MgZn2-type HfAl2, (10-10) surface plane, top layer a half-occupied layer of Al, then 2 Al and Hf2Al by DFT-r2SCAN -> surface energy 1.82 J/m2
CaTi2O4-type magnesium aluminate, (001) surface plane, top layer a half-occupied layer of O, then Al by DFT-r2SCAN -> surface energy 1.87 J/m2 [measured: MgAl2O4 (spinel, Fd-3m): mean surface energy 1.8 J/m² (surface enthalpy, derived indirectly, oxide melt solution calorimetry)]
Cs2MnBr4 [Pnma], (001) surface, ending in Cs over 2 Br by r2SCAN+U+rVV10 -> surface energy 0.15 J/m2
ordered GeSe0.5S0.5 [P21/m, No. 11], (001) surface plane, top layer Ge, then S by r2SCAN+rVV10 -> surface energy 0.27 J/m2
Mn3Se4 [P-1], (011) surface, ending in Se over Mn by DFT-r2SCAN -> surface energy 0.40 J/m2
C2 O6 Sr1 Zn1 [R-3, No. 148], (10-14) surface plane, top layer O, then O and C by DFT-r2SCAN -> surface energy 0.43 J/m2
Sr2RhRuO6 [R-3], (10-11) surface, ending in half a plane of Rh over O by DFT-r2SCAN -> surface energy 1.40 J/m2
η-Nb3Fe3N [Fd-3m, No. 227], (100) surface plane, top layer a half-occupied layer of Nb, then Nb by DFT-r2SCAN -> surface energy 3.01 J/m2